| Compound | Symmetry | System | Method | Remark | Defect formation energy [eV] |
|---|---|---|---|---|---|
| AlZr₄C₂Sb | P6̄m2, no. 187 | neutral antisite zirconium on the antimony sublattice, 32-atom supercell, elemental reference states | PET-OMat-S (machine-learned potential) | - | 1.28 |
| Ba₆PtS₅ (barium platinum sulfide) | C2/m, no. 12 | neutral native barium interstitial, 36-atom supercell, elemental reference states | SOGGA | doubtful: it includes the strain energy of another functional's geometry | 1.96 |
| CsNaHgS2 | C2/m | neutral Na vacancy, 30-atom cell, from the pure elements | LDA | doubtful: it includes the strain energy of another functional's geometry | 3.29 |
| Zr₂HfC₂N | P3m1, no. 156 | neutral carbon vacancy (next to 3 Hf and 3 Zr), 24-atom supercell, elemental reference states | MACE-MPA-0 (machine-learned potential) | - | 1.84 |
| Ti₉In₃O₂ (titanium indium oxide) | P3̄m1, no. 164 | neutral oxygen vacancy, 28-atom supercell, elemental reference states | HSE06 | doubtful: it includes the strain energy of another functional's geometry | 5.27 |
| CsCl-type GaRh | - | neutral gallium vacancy, 32-atom simulation cell, Rh-rich chemical potentials | PBEsol | - | -0.35 |
| TaNbMo2 | Pmmm | neutral Ta-on-Mo antisite (next to 4 Mo and 4 Nb), 32-atom cell, from the pure elements | vdW-DF2 | doubtful: it includes the strain energy of another functional's geometry | 0.25 |
| Hf-Zr-Mo-Ir compound HfZrMoIr | F4̄3m, no. 216 | neutral iridium vacancy, 32-atom supercell, elemental reference states | MACE-MPA-0 (machine-learned potential) | - | 4.07 |
| ordered Sr₀.₇₅Ca₀.₂₅Al₂ | P3m1, no. 156 | neutral aluminum vacancy (site 1 of 4), 36-atom supercell, elemental reference states | PET-OMAD-S (machine-learned potential) | - | 1.41 |
| Y₃Si (yttrium silicide) | Pnma, no. 62 | neutral yttrium vacancy (3-fold site), 32-atom simulation cell, Y-rich chemical potentials | HSE06 | doubtful: it includes the strain energy of another functional's geometry | 2.26 |
| CeCo3B2 | P6/mmm | neutral Co-on-B antisite, 36-atom cell, from the pure elements | PBEsol | - | 2.15 |
| Cu₄SnSb (copper tin antimonide) | F4̄3m, no. 216 | neutral antisite antimony on the copper sublattice, 24-atom supercell, elemental reference states | PET-OMat-S (machine-learned potential) | - | 0.96 |
| Nb-W-Mo compound NbW₅Mo₂ | I4/mmm, no. 139 | neutral antisite niobium on the molybdenum sublattice, 32-atom supercell, elemental reference states | SG4 | doubtful: it includes the strain energy of another functional's geometry | -0.24 |
| PdAu3Ag5Sn3 | P3m1 | neutral Ag vacancy (site 3 of 5), 48-atom cell, from the pure elements | r2SCAN+SOC | doubtful: it includes the strain energy of another functional's geometry | 1.14 |
| Y-Au-Al compound Y₄AuAl₃ | P4/mmm, no. 123 | neutral native yttrium interstitial, 32-atom supercell, elemental reference states | HSE06 | doubtful: it includes the strain energy of another functional's geometry | 2.92 |
| La₂ScRh₄P₃ (lanthanum scandium rhodium phosphide) | P4̄m2, no. 115 | neutral native lanthanum interstitial, 30-atom supercell, elemental reference states | PET-OMat-S (machine-learned potential) | - | 4.32 |